Simulation summary

## VCo4Ga3, (100) film, about 8 Å thick ({110} on the underlying cubic axes), with Cu for the outermost Co
r²SCAN results
DOS within ~0.2 eV of EF: 0.499 states/eV per atom
spin polarization near EF: 44.74 %
largest atomic spin magnetic moment: 1.119 μB

## Zr2Si(100) slab (I4/mmm), 3.9 Å film
r²SCAN results
DOS within ~0.2 eV of EF: 1.246 states/eV per atom

## UCoAs2 (P4/nmm)
r²SCAN results
DOS within ~0.2 eV of EF: 0.864 states/eV per atom
spin polarization near EF: 62.69 %
largest atomic spin magnetic moment: 1.642 μB

## PdAuIn4(101) slab (P4/mmm), 3.7 Å film
vdW-DF3-opt2 results
remark: doubtful
DOS within ~0.2 eV of EF: 0.546 states/eV per atom

## PdSeS (P3m1), sheet, 2 layers
LDA results
DOS within ~0.2 eV of EF: 0.352 states/eV per atom

## Cu2PS4(100) slab (I-42m), 13.3 Å film
GGA-PBEsol results
DOS within ~0.2 eV of EF: 0.852 states/eV per atom

## Ba3Al2Ge2 (Immm), (100) surface, 8.6 Å film
GGA-PBEsol results
DOS within ~0.2 eV of EF: 0.843 states/eV per atom

## MnNi3(100) slab (I4/mmm), 8.8 Å film
GGA-PBEsol results
DOS within ~0.2 eV of EF: 1.394 states/eV per atom
spin polarization near EF: -10.44 %
largest atomic spin magnetic moment: 3.688 μB

## Y2ZrAs3(110) slab (I4/mmm), 5.6 Å film
r2SCAN+D3(BJ) results
DOS within ~0.2 eV of EF: 0.270 states/eV per atom

## NbRhNi(010) slab (Amm2), 5.4 Å film
r2SCAN+rVV10 results
DOS within ~0.2 eV of EF: 0.964 states/eV per atom

## Ba5Ca(10-10) slab (P-62m), 6.4 Å film
r2SCAN+SOC results
remark: doubtful: the cells may differ in a second way, such as a distortion that only some of them made, so their differences needn't come from the stated change
DOS within ~0.2 eV of EF: 1.835 states/eV per atom

## RuIrO4 (I41md), (110) surface, 8.9 Å film
GGA-PBEsol results
DOS within ~0.2 eV of EF: 0.771 states/eV per atom

## CeCuAl(10-10) slab (P-62m), 5.9 Å film
PBEsol+SOC results
DOS within ~0.2 eV of EF: 3.118 states/eV per atom
largest atomic spin magnetic moment: 0.873 μB
maximum on-site orbital magnetic moment (absolute value): 0.928 μB

## La2Ni2Ga(110) slab (Cmmm), 11.3 Å film
GGA-PBEsol results
DOS within ~0.2 eV of EF: 0.800 states/eV per atom

## ZrNb4Mn5(110) slab (P4/mmm), 8.6 Å film
GGA-PBEsol results
DOS within ~0.2 eV of EF: 0.897 states/eV per atom
spin polarization near EF: -32.50 %
largest atomic spin magnetic moment: 1.791 μB

## Y3Au2Ga (P4/mmm), (110) surface, 7.5 Å film
r²SCAN results
DOS within ~0.2 eV of EF: 0.871 states/eV per atom

## ScPtAl(001) slab (Pnma), 11.3 Å film
HSE12s+SOC results
DOS within ~0.2 eV of EF: 0.481 states/eV per atom

## CaMgAu4In2(11-20) slab (R-3m), 4.8 Å film
r²SCAN results
remark: doubtful
DOS within ~0.2 eV of EF: 0.311 states/eV per atom

## ZrNi5Al4(110) slab (P4/mmm), 8.2 Å film
HISS results
DOS within ~0.2 eV of EF: 0.417 states/eV per atom

## orthorhombic RuB2(100) slab, 8.6 Å film
r2SCAN+rVV10 results
DOS within ~0.2 eV of EF: 0.272 states/eV per atom

## Au3In2Sn, slab model of the (010) surface, about 8 Å thick (on the ordered crystal's own axes), with Ag for the outermost In
HSE06 results
remark: doubtful
DOS within ~0.2 eV of EF: 0.257 states/eV per atom

## Ni3Sb2As2(010) slab (P21/c), 15.9 Å film
HSE06 results
DOS within ~0.2 eV of EF: 0.362 states/eV per atom

## Pd2CuIn4 (R-3m)
vdW-DF3-opt2 results
DOS within ~0.2 eV of EF: 0.420 states/eV per atom

## Ta2Ge(100) slab (Pnma), 10.2 Å film
HSEsol results
DOS within ~0.2 eV of EF: 0.400 states/eV per atom

## Pt, slab model of the (111) surface, about 9 Å thick
PBEsol+SOC results
DOS within ~0.2 eV of EF: 1.688 states/eV per atom

## Sc2CoSiGe(010) slab (C2/m), 5.9 Å film
GAM results
DOS within ~0.2 eV of EF: 0.926 states/eV per atom

## SrMnRhGe2, slab model of the (100) surface, about 8 Å thick, with Cu for the outermost Mn
HSE06 results
DOS within ~0.2 eV of EF: 0.372 states/eV per atom
spin polarization near EF: 9.47 %
largest atomic spin magnetic moment: 3.897 μB

## LaScPd2Ga2 (P-3m1), (10-10) surface, 3.8 Å film
mBEEF results
remark: doubtful
DOS within ~0.2 eV of EF: 1.113 states/eV per atom

## Ti3Pd4In2(10-10) slab (P-3m1), 15.4 Å film
GGA-PBEsol results
DOS within ~0.2 eV of EF: 0.827 states/eV per atom
spin polarization near EF: 6.70 %
largest atomic spin magnetic moment: 0.649 μB

## Nb3Rh (Fm-3m), (110) surface, 6.8 Å film
r²SCAN results
DOS within ~0.2 eV of EF: 1.042 states/eV per atom

## Zr2MoSi6(001) slab (C222), 6.7 Å film
HSE06 results
DOS within ~0.2 eV of EF: 0.400 states/eV per atom

## Ir6Al2B, slab model of the (111) surface, about 9 Å thick (on the ordered crystal's own axes)
r²SCAN results
DOS within ~0.2 eV of EF: 0.832 states/eV per atom